| compound | symmetry | system | theory | remark | result |
|---|---|---|---|---|---|
| magnesium orthovanadate (Mg3V2O8) | #64 | 300 K | r2SCAN | - | lattice thermal conductivity (a) 9.3 W/(m K); lattice thermal conductivity (b) 8.6 W/(m K); lattice thermal conductivity (c) 11 W/(m K) |
| NiPt3Si4 | #11 | 600 K | r2SCAN | metallic, and in good metals electrons carry most of the heat; by r2SCAN, their part is 32 W/(m K) at 300 K; the lattice part leaves out scattering by electrons, so may be too high | lattice thermal conductivity (a) 2.0 W/(m K); lattice thermal conductivity (b) 2.5 W/(m K); lattice thermal conductivity (c) 1.8 W/(m K) |
| NaTbO2 | #141 | 600 K | r2SCAN | - | lattice thermal conductivity (a) 3.3 W/(m K); lattice thermal conductivity (b) 3.3 W/(m K); lattice thermal conductivity (c) 3.0 W/(m K) |
| sodium tetrachlorozincate (Na2ZnCl4) | #62 | 300 K | r2SCAN | - | lattice thermal conductivity 1.0 W/(m K); isotopically pure lattice thermal conductivity 1.0 W/(m K); lattice thermal conductivity in 100 nm grains 0.86 W/(m K); lattice thermal diffusivity 0.64 mm²/s; isochoric heat capacity 1.57 MJ/(m³ K); heat capacity weighted anharmonic linewidth percent of frequency 5.9 |
| SrCaPb | Pnma | at 300 K | r2SCAN | - | lattice thermal conductivity 1.4 W/(m K); isotopically pure lattice thermal conductivity 1.4 W/(m K); lattice thermal conductivity in 100 nm grains 1.0 W/(m K); lattice thermal diffusivity 1.2 mm²/s; isochoric heat capacity 1.13 MJ/(m³ K); heat capacity weighted anharmonic linewidth percent of frequency 1.6 |
| ZrSe2S | #11 | 300 K | r2SCAN+rVV10 | - | lattice thermal conductivity (a) 6.3 W/(m K); lattice thermal conductivity (b) 14 W/(m K); lattice thermal conductivity (c) 1.3 W/(m K) |
| strontium aluminosilicate (SrAl2Si2O8) | #15 | 300 K | r2SCAN | - | lattice thermal conductivity (a) 1.8 W/(m K); lattice thermal conductivity (b) 1.4 W/(m K); lattice thermal conductivity (c) 1.6 W/(m K) |
| ordered Mg2Sn0.5Ge0.5 | #166 | 600 K | r2SCAN | - | lattice thermal conductivity (a) 2.9 W/(m K); lattice thermal conductivity (b) 2.9 W/(m K); lattice thermal conductivity (c) 2.6 W/(m K) |